Simulation summary

Task: estimate the DFT-r2SCAN result for a neutral N vacancy (site 2 of 2) in Al4N2PAs [P3m1] (32-atom cell).
Answer: density of states within about 0.4 eV of the Fermi level 0.118 states/eV per atom